Sn₂SiGeO₈ in #71 / PBE0@PBE / calculated lowest direct bandgap 3.610 eV
tetragonal LiInO₂, +2.4% (001) biaxial strain, out-of-plane dimension fixed / GLLB-SC / calculated lowest direct bandgap 4.041 eV
MgCdSSe in P3m1, -2.4% biaxial strain in the (10-10) plane / DFT-r2SCAN / calculated lowest direct bandgap 1.966 eV
CsRbSr₂Cl₆ in #38, -0.5% (001) biaxial strain / HSE06@PBE / calculated lowest direct bandgap 6.631 eV
PbCdTe₂ in #160 / DFT (LDA) / calculated lowest direct bandgap 1.280 eV
TlVC2 in R3m / DFT-PBE / calculated lowest direct bandgap 0.642 eV
MgB2Br8 in P-3m1, at 2 GPa / HSE06@PBE / calculated lowest direct bandgap 2.798 eV
PbSi₃O₈ in #5 / DFT-PBEsol / calculated lowest direct bandgap 1.978 eV
RbAg₃O₂ in #164 / r2SCAN+D3(BJ) / calculated lowest direct bandgap 1.619 eV
GaAl₂Sb₃ in #156, uniaxial strain ε = +1.2% along [0001] / GW (G0W0@PBE) / calculated lowest direct bandgap 0.843 eV
YSc₆InN₈ in #65 / vdW-DF-cx / calculated lowest direct bandgap 0.390 eV
CsInHf₂O₆ in #123 / DFT-r2SCAN / calculated lowest direct bandgap 0.888 eV